Formula & Symmetry & System & Functional & Remark & Result \\
\hline
N dopant at the O site of amorphous In-Zn-O with cation ratio In:Zn = 1:1 & - & averaged across sites & DD-PBE0 & a learned potential made the glass; not checked against measurements, and a related check on crystals missed & energy of the oxygen vacancy filling reaction with half a molecule of N2 (defect charge 0 unfilled and -1 filled, Fermi level at the conduction band minimum, negative if favoured) 0.75 eV; energy of the oxygen vacancy filling reaction with half a molecule of N2 (defect charge +2 unfilled and -1 filled, Fermi level at the conduction band minimum, negative if favoured) 0.51 eV \\
wurtzite GaN & P63mc & Si on N's site, charge 0, spin 1/2, about C1 symmetry, nucleus: Ga with 4 N at 1.93 to 1.95 Å, 4.94 Å from the atom with the most spin & DFT-HSE06 & the isotropic part lacks core polarization & isotropic hyperfine parameter a(⁶⁹Ga) 22.3 MHz; dipolar hyperfine coupling T(⁶⁹Ga) (A∥ = A_iso + 2T) 2.80 MHz \\
HF/a-HfO2 at 5.0 HF adsorbed per nm², with 6.7 OH per nm² before adsorption & - & 1.20 nm² supercell & r2SCAN+rVV10 & a rebuilt layer, which a real surface needn't reach; from a provisional projection; one patch of a glass that a learned potential made & mean F-Hf ICOHP for added F bonded to 1 Hf -5.67 eV; avg. F-Hf bond order from ICOBI, added F on 1 Hf 0.62 \\
interstitial carbon near the 4H-SiC(1-100)/SiO2 interface & - & 0.1 Å into the amorphous SiO2 from interface 1, bonded to 1 C + 1 O + 1 Si at charge +2, bonded to 1 C + 3 Si at charge -2 & DFT-HSE06 & one site in one model; shallow levels aren't counted; includes a wider rearrangement of the stack & equilibrium defect charge at E_F − E_V = 0, referenced to the 4H-SiC valence band 2 e; stable charge q for a Fermi energy at the 4H-SiC conduction-band edge -1 e \\